{"formula": "ligand substitution [Ru(C2H7NO)(H2O)4]²⁺ + C2H7NO ⇄ [Ru(C2H7NO)2(H2O)2]²⁺ + 2 H2O in aqueous medium", "case": "ligand, in any protonation state: ethanolamine", "xc": "LC-ωPBE-D3(BJ)/SMD//B3LYP-D4 with no outer waters", "remark": "the same calculation in ωB97M-V/SMD missed its lab check; the method's mean absolute error on like measurements is 10.4 log units", "log10 of the complex formation constant at 25 °C": 12.1}